Calculated properties

an extra H atom in amorphous Ti42Si8N50, mean over cells / r²SCAN (remark: not checked against measurements; the glass itself settled at a site, which makes this unsure; a learned potential made the glass) / zero-point correction to the solution energy at the most stable site (from H2 gas) 0.06 eV / zero-point correction to the activation energy of diffusion -0.05 eV
added oxygen atom in amorphous W2N, mean over cells / r²SCAN (remark: not checked against measurements; a cell of the glass isn't fully settled; a learned potential made the glass) / zero-point correction to the solution energy at the most stable site (from triplet O2 gas) 0.04 eV
added fluorine atom in amorphous TiN, mean over cells / r²SCAN (remark: not checked against measurements; a cell of the glass isn't fully settled; a most stable site has a host atom moved to another place, and a lower one may have been missed; a learned potential made the glass) / zero-point correction to the solution energy at the most stable site (from F2 gas) 0.02 eV / zero-point correction to the activation energy of diffusion 0.01 eV
added hydrogen atom in amorphous Ti37Al27C36, mean over cells / r²SCAN (remark: not checked against measurements; a learned potential made the glass) / zero-point correction to the solution energy at the most stable site (from H2 gas) 0.06 eV / zero-point correction to the activation energy of permeation (from H2 gas) 0.02 eV / zero-point correction to the activation energy of diffusion -0.04 eV